- Ga-Zn-O in the amorphous phase (Ga:Zn at. ratio 5:1), Ga atom (neighbours O at 1.89, 1.91, 1.94, 2.00 and 2.04 Å; nearest metal Zn at 2.99 Å; 4.45 Å from the defect) at an O vacancy (charge +1; the missing O was bonded to 2 Ga and 1 Zn; nearest metals Ga at 1.6 Å, Zn at 2.0 Å, Ga at 2.5 Å, Ga at 2.8 Å and Ga at 3.2 Å): LAK on r²SCAN geometries (remark: not checked against measurements; a learned potential made the glass; the isotropic part lacks core polarization; this form is never the stable one in HSE06) Ga-69 isotropic HFCC 107 MHz, principal hyperfine parameter Aii(⁶⁹Ga), smallest by absolute value 104 MHz, principal ⁶⁹Ga HFCC (middle in magnitude) 105 MHz, principal ⁶⁹Ga hyperfine coupling constant of largest magnitude 113 MHz
- a-InGaZnO (In:Ga:Zn = 3:2:1), metal with the most spin at an O vacancy (charge +1): LAK on r²SCAN geometries (remark: not checked against measurements; a learned potential made the glass; the isotropic part lacks core polarization; such forms are almost never the stable ones; some sites may ionize in a larger cell) isotropic ⁶⁹Ga hyperfine coupling (mean over 9 sites where that is Ga) 1749 MHz, isotropic ⁶⁹Ga hyperfine coupling (lowest of 9 sites where that is Ga) 744 MHz, isotropic ⁶⁹Ga hyperfine coupling (highest of 9 sites where that is Ga) 3286 MHz, scatter (1σ) of the isotropic ⁶⁹Ga hyperfine coupling (over 9 sites where that is Ga) 826 MHz
- a-InGaZnO (In:Ga:Zn = 1:1:2), Ga atom (neighbours O at 1.81, 1.82 and 1.85 Å; nearest metal Zn at 3.08 Å; 2.2 Å from the defect) at an O vacancy (charge +1; the missing O was bonded to 2 Ga and 1 Zn; nearest metals Ga at 1.7 Å, Ga at 2.2 Å, Ga at 3.1 Å, Zn at 3.3 Å and Zn at 3.4 Å): r²SCAN (remark: not checked against measurements; a learned potential made the glass; this method's Ga and In couplings were 30 to 70% too small in two measured radicals; the isotropic part lacks core polarization; this form is never the stable one in HSE06) Ga-69 isotropic HFCC 630 MHz, principal hyperfine parameter Aii(⁶⁹Ga), smallest by absolute value 592 MHz, principal ⁶⁹Ga HFCC (middle in magnitude) 594 MHz, principal ⁶⁹Ga hyperfine coupling constant of largest magnitude 704 MHz
- a-InGaZnO4, Ga atom (neighbours O at 1.82, 1.83, 1.85 and 1.91 Å; nearest metal In at 2.92 Å; 2.92 Å from the defect) at interstitial H (charge 0; as H on metal; nearest metals Zn at 1.7 Å, Zn at 2.7 Å, Zn at 2.8 Å, Ga at 2.9 Å and Zn at 3.0 Å): HSE06 on r²SCAN geometries (remark: a learned potential made the glass; this method's Ga and In couplings were 30 to 70% too small in two measured radicals; the isotropic part lacks core polarization; this form is never the stable one in HSE06) Ga-69 isotropic HFCC -16.9 MHz, principal hyperfine parameter Aii(⁶⁹Ga), smallest by absolute value -16.2 MHz, principal ⁶⁹Ga HFCC (middle in magnitude) -16.9 MHz, principal ⁶⁹Ga hyperfine coupling constant of largest magnitude -17.4 MHz
- Ga-Zn-O in the amorphous phase (Ga:Zn at. ratio 1:1), Ga atom (neighbours O at 1.87, 1.92, 1.95, 1.95 and 1.97 Å; nearest metal Ga at 2.87 Å; 4.58 Å from the defect) at an O vacancy (charge +1; the missing O was bonded to 3 Ga; nearest metals Ga at 1.6 Å, Ga at 1.9 Å, Ga at 2.7 Å, Zn at 3.2 Å and Zn at 3.2 Å): r²SCAN (remark: not checked against measurements; a learned potential made the glass; this method's Ga and In couplings were 30 to 70% too small in two measured radicals; the isotropic part lacks core polarization; this form is never the stable one in HSE06) Ga-69 isotropic HFCC 28.4 MHz, principal hyperfine parameter Aii(⁶⁹Ga), smallest by absolute value 26.4 MHz, principal ⁶⁹Ga HFCC (middle in magnitude) 26.9 MHz, principal ⁶⁹Ga hyperfine coupling constant of largest magnitude 31.9 MHz
- amorphous Ga-Zn oxide (Ga:Zn = 1:5), Ga atom (neighbours O at 1.83, 1.85 and 1.87 Å; nearest metal Zn at 2.68 Å; 1.53 Å from the defect) with the most spin in its sphere at an O vacancy (charge +1; the missing O was bonded to 1 Ga and 3 Zn; nearest metals Ga at 1.5 Å, Zn at 1.9 Å, Zn at 2.2 Å, Zn at 2.3 Å and Zn at 3.4 Å): LAK on r²SCAN geometries (remark: not checked against measurements; a learned potential made the glass; the isotropic part lacks core polarization; this form is never the stable one in HSE06) Ga-69 isotropic HFCC 1070 MHz, principal hyperfine parameter Aii(⁶⁹Ga), smallest by absolute value 996 MHz, principal ⁶⁹Ga HFCC (middle in magnitude) 1001 MHz, principal ⁶⁹Ga hyperfine coupling constant of largest magnitude 1213 MHz
- Ga-Zn-O in the amorphous phase (Ga:Zn at. ratio 2:1), Ga atom (neighbours O at 1.85, 1.87, 1.92 and 1.97 Å; nearest metal Ga at 2.92 Å; 2.21 Å from the defect) at an O vacancy (charge +1; the missing O was bonded to 3 Ga; nearest metals Ga at 1.6 Å, Ga at 1.9 Å, Ga at 2.2 Å, Zn at 3.4 Å and Ga at 3.5 Å): HSE06 on r²SCAN geometries (remark: not checked against measurements; a learned potential made the glass; this method's Ga and In couplings were 30 to 70% too small in two measured radicals; the isotropic part lacks core polarization; this form is never the stable one in HSE06) Ga-69 isotropic HFCC 17.5 MHz, principal hyperfine parameter Aii(⁶⁹Ga), smallest by absolute value 9.4 MHz, principal ⁶⁹Ga HFCC (middle in magnitude) 10.6 MHz, principal ⁶⁹Ga hyperfine coupling constant of largest magnitude 32.3 MHz
- a-Ga2O3, Ga atom (neighbours O at 1.87, 1.92, 1.92, 1.94 and 1.96 Å; nearest metal Ga at 2.84 Å; 4.3 Å from the defect) at interstitial H (charge 0; as a hydroxyl; nearest metals Ga at 2.1 Å, Ga at 2.4 Å, Ga at 2.6 Å, Ga at 2.9 Å and Ga at 3.4 Å): HSE06 on r²SCAN geometries (remark: not checked against measurements; a learned potential made the glass; this method's Ga and In couplings were 30 to 70% too small in two measured radicals; the isotropic part lacks core polarization; this form is never the stable one in HSE06) Ga-69 isotropic HFCC 34.1 MHz, principal hyperfine parameter Aii(⁶⁹Ga), smallest by absolute value 33.1 MHz, principal ⁶⁹Ga HFCC (middle in magnitude) 34.0 MHz, principal ⁶⁹Ga hyperfine coupling constant of largest magnitude 35.2 MHz
- In-Ga-O in the amorphous phase (In:Ga at. ratio 1:5), Ga atom (neighbours O at 1.85, 1.89, 1.92, 1.97 and 2.11 Å; nearest metal Ga at 2.91 Å; 4.99 Å from the defect) at an O vacancy (charge +1; the missing O was bonded to 1 In and 3 Ga; nearest metals Ga at 1.9 Å, Ga at 2.2 Å, Ga at 2.3 Å, In at 2.5 Å and Ga at 3.4 Å): r²SCAN (remark: not checked against measurements; a learned potential made the glass; this method's Ga and In couplings were 30 to 70% too small in two measured radicals; the isotropic part lacks core polarization; this form is never the stable one in HSE06) Ga-69 isotropic HFCC 108 MHz, principal hyperfine parameter Aii(⁶⁹Ga), smallest by absolute value 105 MHz, principal ⁶⁹Ga HFCC (middle in magnitude) 105 MHz, principal ⁶⁹Ga hyperfine coupling constant of largest magnitude 115 MHz
- amorphous In-Ga-Zn oxide (In:Ga:Zn = 1:3:2), Ga atom (neighbours O at 1.86, 1.86 and 1.87 Å; H at 1.60 Å; nearest metal Zn at 2.84 Å; 1.6 Å from the defect) at an O vacancy holding two H (charge +1; as one H on metal and a hydroxyl; the missing O was bonded to 2 Ga and 2 Zn; nearest metals Zn at 1.7 Å, Ga at 1.9 Å, Ga at 2.3 Å, Zn at 2.5 Å and Ga at 3.4 Å): LAK on r²SCAN geometries (remark: not checked against measurements; a learned potential made the glass; it may ionize in a larger cell; the isotropic part lacks core polarization; this form is never the stable one in HSE06) Ga-69 isotropic HFCC 492 MHz, principal hyperfine parameter Aii(⁶⁹Ga), smallest by absolute value 474 MHz, principal ⁶⁹Ga HFCC (middle in magnitude) 475 MHz, principal ⁶⁹Ga hyperfine coupling constant of largest magnitude 526 MHz
- amorphous In-Ga-Zn oxide (In:Ga:Zn = 1:4:1), Ga atom (neighbours O at 1.81, 1.88, 1.88 and 1.91 Å; nearest metal Ga at 3.08 Å; 4.9 Å from the defect) at an O vacancy (charge +1; the missing O was bonded to 3 Ga; nearest metals Ga at 1.7 Å, Ga at 1.9 Å, Ga at 2.6 Å, Zn at 3.4 Å and Ga at 3.4 Å): LAK on r²SCAN geometries (remark: not checked against measurements; a learned potential made the glass; the isotropic part lacks core polarization; this form is never the stable one in HSE06) Ga-69 isotropic HFCC 21.0 MHz, principal hyperfine parameter Aii(⁶⁹Ga), smallest by absolute value 19.6 MHz, principal ⁶⁹Ga HFCC (middle in magnitude) 19.9 MHz, principal ⁶⁹Ga hyperfine coupling constant of largest magnitude 23.6 MHz
- Ga-Zn-O in the amorphous phase (Ga:Zn at. ratio 1:2), Ga atom (neighbours O at 1.84, 1.84, 1.86 and 1.88 Å; nearest metal Zn at 2.75 Å; 4.42 Å from the defect) at an O vacancy (charge +1; the missing O was bonded to 4 Zn; nearest metals Zn at 1.7 Å, Zn at 2.1 Å, Zn at 2.1 Å, Zn at 2.6 Å and Zn at 3.2 Å): LAK on r²SCAN geometries (remark: not checked against measurements; a learned potential made the glass; the isotropic part lacks core polarization; this form is never the stable one in HSE06) Ga-69 isotropic HFCC 111 MHz, principal hyperfine parameter Aii(⁶⁹Ga), smallest by absolute value 106 MHz, principal ⁶⁹Ga HFCC (middle in magnitude) 107 MHz, principal ⁶⁹Ga hyperfine coupling constant of largest magnitude 121 MHz
- a-InGaZnO (In:Ga:Zn = 1:3:6), Ga atom (neighbours O at 1.84, 1.85 and 1.93 Å; nearest metal Zn at 2.99 Å; 1.85 Å from the defect) with the most spin in its sphere at an O vacancy (charge +1; the missing O was bonded to 2 Ga and 2 Zn; nearest metals Ga at 1.8 Å, Zn at 1.9 Å, Ga at 2.4 Å, Zn at 2.4 Å and Ga at 3.5 Å): HSE06 on r²SCAN geometries (remark: not checked against measurements; a learned potential made the glass; this method's Ga and In couplings were 30 to 70% too small in two measured radicals; the isotropic part lacks core polarization; this form is never the stable one in HSE06) Ga-69 isotropic HFCC 2562 MHz, principal hyperfine parameter Aii(⁶⁹Ga), smallest by absolute value 2486 MHz, principal ⁶⁹Ga HFCC (middle in magnitude) 2487 MHz, principal ⁶⁹Ga hyperfine coupling constant of largest magnitude 2714 MHz
- In-Ga-O in the amorphous phase (In:Ga at. ratio 1:1), Ga atom (neighbours O at 1.83, 1.84 and 1.87 Å; H at 1.98 Å; nearest metal Ga at 2.92 Å; 1.98 Å from the defect) with the most spin in its sphere at an O vacancy holding two H (charge +1; as H2; the missing O was bonded to 3 Ga; nearest metals Ga at 1.8 Å, Ga at 2.2 Å, Ga at 2.3 Å, Ga at 3.3 Å and In at 3.4 Å): r²SCAN (remark: not checked against measurements; a learned potential made the glass; it may ionize in a larger cell; this method's Ga and In couplings were 30 to 70% too small in two measured radicals; the isotropic part lacks core polarization; this form is never the stable one in HSE06) Ga-69 isotropic HFCC 1234 MHz, principal hyperfine parameter Aii(⁶⁹Ga), smallest by absolute value 1186 MHz, principal ⁶⁹Ga HFCC (middle in magnitude) 1187 MHz, principal ⁶⁹Ga hyperfine coupling constant of largest magnitude 1327 MHz
- a-InGaZnO (In:Ga:Zn = 2:3:1), Ga atom (neighbours O at 1.85, 1.86, 1.89 and 2.07 Å; H at 1.84 Å; nearest metal Zn at 2.94 Å; 1.84 Å from the defect) at an O vacancy holding one H (charge 0; as H on metal; the missing O was bonded to 1 In and 2 Ga; nearest metals In at 1.8 Å, Ga at 1.9 Å, Ga at 2.4 Å, Zn at 2.8 Å and In at 3.0 Å): LAK on r²SCAN geometries (remark: not checked against measurements; a learned potential made the glass; the isotropic part lacks core polarization; this form is never the stable one in HSE06) Ga-69 isotropic HFCC 168 MHz, principal hyperfine parameter Aii(⁶⁹Ga), smallest by absolute value 148 MHz, principal ⁶⁹Ga HFCC (middle in magnitude) 153 MHz, principal ⁶⁹Ga hyperfine coupling constant of largest magnitude 202 MHz
- amorphous In-Ga oxide (In:Ga = 3:1), Ga atom (neighbours O at 1.83, 1.89, 1.89 and 2.06 Å; nearest metal In at 2.96 Å; 1.69 Å from the defect) at an O vacancy (charge +1; the missing O was bonded to 3 In and 1 Ga; nearest metals Ga at 1.7 Å, In at 1.9 Å, In at 2.4 Å, In at 3.2 Å and Ga at 3.4 Å): LAK on r²SCAN geometries (remark: not checked against measurements; a learned potential made the glass; it may ionize in a larger cell; the isotropic part lacks core polarization; this form is never the stable one in HSE06) Ga-69 isotropic HFCC 826 MHz, principal hyperfine parameter Aii(⁶⁹Ga), smallest by absolute value 788 MHz, principal ⁶⁹Ga HFCC (middle in magnitude) 790 MHz, principal ⁶⁹Ga hyperfine coupling constant of largest magnitude 898 MHz